DFT results

When Ru₅CoNi₂ (No. 139) (at p = 16 GPa) is calculated with LDA (VWN), the density of electronic states g(E) within roughly 0.2 eV on either side of the Fermi level is 1.169 states/eV per atom, the spin polarization around the Fermi energy is -7.55 % and the largest on-site spin moment is 0.963 μ_B.

We ran HSE06 on Cs₂LiRhF₆ (No. 225) and found that its computed band-gap energy is 4.37 eV.

When MoNbAs₃ (No. 12) (biaxially strained by -0.8% in the (100) plane) is calculated with r2SCAN, the unit-cell parameter a is 13.90 Å, the lattice parameter b is 3.277 Å, the lattice constant c is 9.968 Å, the calculated density is 7.517 g/cm³, the mean nearest-neighbour distance is 2.522 Å and the shortest Mo–X distance (X in the first shell) is 2.502 Å.

We ran optB88-vdW on Cr2ZnN (P63/mmc) and found that its lowest optical phonon frequency at Γ (imaginary shown as negative) is 75.91 cm-1.

When Mg3PtAg2 (P4/mmm) is calculated with HSE06, the computed band-gap energy is 0.00 eV.

When Ag2CdSnTe4 (I-42m) (+2% uniaxial strain along [001]) is calculated with r2SCAN, the unit-cell parameter a is 6.403 Å, the lattice constant c is 13.29 Å, the calculated density is 5.835 g/cm³, the mean nearest-neighbour distance is 2.797 Å, the shortest Ag–X distance (X in the first shell) is 2.785 Å and the maximum distance from Ag to its first-shell neighbors is 2.785 Å.

We ran SevenNet-l3i5 (machine-learned potential) on BaTiAs₂ (No. 194) and found that its formation enthalpy is -0.92 eV/atom.

When InGa₃P₂Sb₂ (No. 9) is calculated with PET-OMat-S (machine-learned potential), the isotropic shear modulus μ (Hill approximation) is 30.05 GPa, the Young's modulus (Voigt–Reuss–Hill average) is 75.59 GPa, the highest Γ-point phonon frequency of the simulation cell is 311.4 cm-1, the relative energy E_rel (reference: Cmm2 ordering) is 5.627 meV atom⁻¹, the isotropic Poisson ratio (VRH) is 0.258 and the empirically predicted hardness H_V is 4.538 GPa.

When Li₂O (No. 62) (at p = 16 GPa) is calculated with WC, the computed minimum vertical band gap is 7.168 eV.

We ran HSE06 on ScAgSe2 (R-3m) and found that its computed band-gap energy is 1.95 eV.

When In₄AlNSb₄ (No. 160) is calculated with PET-OMat-S (machine-learned potential), the volume per atom is 31.2 Å³/atom.

When Mn₂Co₄AlGe (No. 123) (under uniaxial strain of -1.5% in the [001] direction) is calculated with MVS, the density of electronic states g(E) within roughly 0.2 eV on either side of the Fermi level is 0.662 states/eV per atom, the spin polarization around the Fermi energy is -27.08 % and the largest on-site spin moment is 3.258 μ_B.

We ran PET-MAD-S 1.6 (machine-learned potential) on CaInBr₆ (No. 225) and found that its formation enthalpy is -1.26 eV/atom.

We ran PBEsol on Sm₂MnIr₂ (No. 12) and found that its avg. NN distance at the Sm site (15 neighbors) is 3.272 Å.

When Cu4As6N12O (I-43m) is calculated with PBEsol, the density of electronic states g(E) within roughly 0.4 eV on either side of the Fermi level is 0.597 states/eV per atom, the spin polarization around the Fermi energy is -21.32 % and the largest on-site spin moment is 0.359 μ_B.

When Ni₃AuIn₂ (No. 191) (biaxially strained by -2.4% in the (0001) plane) is calculated with r2SCAN, the density of electronic states g(E) within roughly 0.2 eV on either side of the Fermi level is 0.758 states/eV per atom, the ΔE vs. the undeformed cell is 17.09 meV atom⁻¹ and the mean in-plane stress σ_∥ (positive = tensile) is -7.357 GPa.

We ran PBEsol on W₃Mo₂Ru₃ (No. 6) (at p = 5 GPa) and found that its density of electronic states g(E) within roughly 0.2 eV on either side of the Fermi level is 0.976 states/eV per atom.

We ran M11 on Zn₂SnSiW₂O₁₂ (No. 147) and found that its computed minimum vertical band gap is 9.572 eV.

When XeF₂ (No. 139) (under uniaxial strain of -0.75% in the [001] direction) is calculated with LDA, the computed band-gap energy is 2.15 eV.

We ran PBEsol on LiO2I (C2/c) and found that its computed minimum vertical band gap is 0.791 eV.

When Ta5Mo2 (R-3m) is calculated with PET-OMat-S (machine-learned potential), the C44 is 60.04 GPa, the isotropic Poisson ratio (VRH) is 0.385, the speed of sound (longitudinal, polycrystalline) is 4.277 km s⁻¹, the S-wave velocity of the polycrystalline material is 1.851 km s⁻¹ and the Debye characteristic temperature from elastic data is 240.0 K.

We ran PET-OMat-S (machine-learned potential) on Ir₅GaAl₄ (No. 123) (in the Co₅GaAl₄ lattice) and found that its C44 is 233.6 GPa, its isotropic Poisson ratio (VRH) is 0.322, its speed of sound (longitudinal, polycrystalline) is 6.744 km s⁻¹, its S-wave velocity of the polycrystalline material is 3.453 km s⁻¹ and its Debye characteristic temperature from elastic data is 507.8 K.

We ran HSE06 on BaAl₂SnO₆ (No. 123) (at p = 12 GPa) and found that its computed band-gap energy is 0.84 eV.

We ran rev-vdW-DF2 on AuCu3-type YSn₃ (remark: doubtful) and found that its density of electronic states g(E) within roughly 0.2 eV on either side of the Fermi level is 0.511 states/eV per atom and its mean Fermi velocity ⟨v_F⟩ is 6.903 10⁵ m/s.

When cubic TiAl₃ (under uniaxial strain of -1% in the [110] direction) is calculated with PET-MAD-S 1.6 (machine-learned potential), the volume per atom is 15.4 Å³/atom.

When CdHgSSe (No. 119) is calculated with Stillinger-Weber (force field), the volume per atom is 26.4 Å³/atom.

We ran PBEsol on La₂CoSiGe (No. 8) (uniaxially strained by -2.4% along [100], zero transverse strain) and found that its density of electronic states g(E) within roughly 0.2 eV on either side of the Fermi level is 0.801 states/eV per atom, its ΔE vs. the undeformed cell is 4.831 meV atom⁻¹ and its uniaxial stress (tension positive) is -3.019 GPa.

When YZrNO₂ (No. 24) (at p = 12 GPa) is calculated with r2SCAN, the CBM effective mass is 0.57 m_e.

We ran HSE06+D3(BJ) on C₂₆H₁₂Br₄FeO₂S₁₂ (No. 15) (biaxially strained by +2% in the (001) plane) and found that its largest on-site spin moment is 3.991 μ_B.

We ran r2SCAN+D3(BJ) on CuSnO₂ (No. 12) (biaxially strained by -4.5% in the (010) plane) and found that its volume per atom is 15.2 Å³/atom.

We ran rVV10 on C₇H₄Br₂Se (No. 11) (remark: doubtful) and found that its harmonic average of the effective mass of holes over crystal directions is 2.519 m_e.

When SmCoGe (P4/nmm) is calculated with PBEsol, the formation enthalpy is -0.59 eV/atom.